Computed values

Q: What does r²SCAN+rVV10 give for Sb4O5I2 (space group P21/c) (remark: with a line 86% as strong at 200 cm⁻¹)?
A: The position of the strongest Raman peak between 120 and 400 cm⁻¹ is 260 cm-1.

Task: estimate the r2SCAN result for CsReO4 (space group I41/a).
Answer: position of the strongest Raman peak between 120 and 400 cm⁻¹ 341 cm-1, dS/dΩ of the strongest Raman line within 120–400 cm⁻¹ 53.1 10⁻⁹ per cm and steradian, integrated intensity of the strongest Raman peak between 120 and 400 cm⁻¹ relative to the whole spectrum 16 % and Raman efficiency summed over all non-longitudinal modes between 120 and 400 cm⁻¹ 126.2 10⁻⁹ per cm and steradian